{"formula": "ordered ZnSn₀.₅Si₀.₅P₂", "sg": "I-4", "xc": "r2SCAN", "shear elastic modulus [GPa]": 50, "Young's modulus [GPa]": 125}